crystal  space group  theory  volume per atom [Å^3/atom]
aluminum ruthenium vanadium oxide (AlRuVO5)  P2/c  r2SCAN+U  9.6